First-principles data

At the HSE06//r²SCAN+rVV10 level, the removal of one surface atom as CH(g) on diamond(100)-(2×1), with one H on each dimer atom, after adsorbing 2.0 O per nm² (1.01 nm² cell) (remark: not checked against measurements; a rebuilt layer, which a real surface needn't reach; an upper bound) shows a minimum removal energy over the sites sampled, any ligands coming from the surface of 8.52 eV.
According to HSE06//r²SCAN+rVV10, the removal of one surface atom as CF4(g) on F-covered 4H-SiC(11-20) (bare starting surface, 11.2 F nm⁻²) (1.07 nm² cell) (remark: not checked against measurements; a rebuilt layer, which a real surface needn't reach; an upper bound) has a minimum removal energy over the sites sampled, any ligands coming from the surface of 8.66 eV.